Computed values

compound; system; method; remark; result
isolated system of one neutral lithium atom and one neutral bismuth atom; lowest state found, referenced to the free atoms; scalar-relativistic Hartree-Fock; not checked against measurements; "interaction energy (0.125 Å apart) 10164.1 eV; interaction energy (0.15 Å apart) 7209.9 eV; interaction energy (0.2 Å apart) 4024.6 eV; interaction energy (0.25 Å apart) 2507.2 eV; interaction energy (0.3 Å apart) 1669.5 eV; interaction energy (0.35 Å apart) 1151.7 eV"
reaction Ru(EtCp)2* → Ru(cyclo[C(CHCH3)CHCHCHCH])(EtCp)* + H* on Ru(0001) precovered with 5.0 H per nm²; surface cell area 1.59 nm²; harmonic transition-state theory on rev-vdW-DF2; "this method missed its lab check on clean surfaces' barriers; the search may have missed a lower arrangement of the layer; may be too fast, as any rise to the separated fragments isn't counted"; "log10 of the forward rate constant in s⁻¹ (200 °C) 8.9; log10 of the forward rate constant in s⁻¹ (300 °C) 9.6; log10 of the forward rate constant in s⁻¹ (400 °C) 10.2"
a-Si₃N₄ with 4.3 NH₂/nm² and 4.3 NH/nm²; "S atom (in CH3O3S; bonded to 3 O and C) of reacted MeSO3H (split into CH3O3S (on Si) and H (on N)), adsorption density 0.86 nm⁻²"; r2SCAN+rVV10; "one small patch, and a learned potential made the glass; the surface is metastable, as it has a lower form; other products may be lower"; "shortest bond length S-O 1.43 Å; longest bond length S-O 1.56 Å; bond length S-C 1.77 Å; height above the adsorbate-free surface's top heavy atom 1.2 Å"
Ag_4 on bare Si(100)-p(2×2) with tilted (buckled) dimers; without surface reaction; r2SCAN+rVV10; "this method missed its lab check; may include a change of the surface itself"; energy of the heaped or upright form less the flat-lying form 0.91 eV
clean (110) facet of W; inhibitor layer of methanesulfonic acid (bound by MeSO3H → CH3SO3* + ½ H2), 1.48 nm² supercell; optB88-vdW//r2SCAN+rVV10; r2SCAN+rVV10 missed its lab check on layers' densities and losses; "reaction energy per added molecule (from 4 to 4.7 per nm²) -2.29 eV; reaction energy per added molecule (from 4.7 to 5.4 per nm²) -1.82 eV; reaction energy per added molecule (from 5.4 to 6.1 per nm²) -0.67 eV; reaction energy per added molecule (from 6.1 to 6.7 per nm²) 1.41 eV"
splitting of chemisorbed MoOI₄ into adsorbed MoI₄ and an oxygen adatom on Si-terminated MoSi₂(112) with the tetragonal structure; -; harmonic transition-state theory on optB88-vdW//rev-vdW-DF2; "the same calculation in rev-vdW-DF2 missed its lab check on barriers; the surface itself rearranges; an earlier saddle may be higher"; "log10 of the forward rate constant in s⁻¹ (200 °C) 9.6; log10 of the forward rate constant in s⁻¹ (300 °C) 10.1; log10 of the forward rate constant in s⁻¹ (400 °C) 10.4"
rutile TiO₂ with 1 Ti replaced by Mg and 1 oxygen vacancy in a supercell of 12 formula units; unstressed, most stable arrangement identified, Pm space group; DFT-PBEsol; not checked against measurements; "lowest zone-center optical phonon (35-atom cell, no LO-TO splitting) 36 cm-1; highest zone-center optical phonon (35-atom cell, no LO-TO splitting) 858 cm-1"
interstitial O near the interface of amorphous SiO2 on amorphous InGaZnO4; 1.6 Å into the amorphous SiO2 from interface 2, bonded to 2 O at charge +2, bonded to 2 Si at charge -2; TASK; "one site in one model; shallow levels aren't counted; the defect moves or rebonds away from this site"; "stable charge with the Fermi level at the VBM of amorphous InGaZnO4 0.00 e; stable charge with the Fermi level at the CBM of amorphous InGaZnO4 -2 e"